First-principles data

Within r²SCAN, Ta2S3 (No. 11) is found to have a G of 53 GPa and a Young's modulus (Y) of 134 GPa.
Within r2SCAN+rVV10, HgZn15Ga2Al2S16Cl12(001) surface (No. 81) is found to have an electron affinity at the semilocal level of 4.79 eV and a semi-local DFT ionization potential (IP) of 7.22 eV.
Within r²SCAN, Sr26SiO27 (No. 160) is found to have a bulk modulus K of 86 GPa.
Within HSE, Bi12MnGa11O48 (No. 65) is found to have a magnetic moment of 0.06 μB per atom.
BiGaHf2Ti4O16 (No. 2) was studied in r2SCAN+rVV10, where its ρ_calc equals 7.02 g cm⁻³, its energy above the convex hull of competing phases equals 31 meV/atom and its cohesive energy (E_coh) equals 6.51 eV atom⁻¹.
Within r2SCAN, with faces that a learned potential relaxed and DFT didn't, Ti13S14 (No. 6) is found to have a formation energy of a 5 nm nanoparticle from MLIP-relaxed slabs (no DFT relaxation) of -1.467 eV atom⁻¹.
BaBeH2F2(210) surface (No. 62) was studied in r²SCAN, where its surface energy equals 0.42 J/m².
Within r²SCAN, Hf2IrPdSnAs (No. 160) is found to have a bulk modulus K of 153 GPa.